DFT results

MgTiO3 (space group P4mm) (same cell size and shape as MgHfO3) was studied in r²SCAN (remark: doubtful), where its electron effective mass equals 1.03 electron masses.
Within LDA, C6Cl2N2S4 (space group P2_1/c) ((001) in-plane biaxial strain of +2.4%, no out-of-plane cell relaxation) (remark: doubtful) is found to have an electron effective mass of 1.96 electron masses.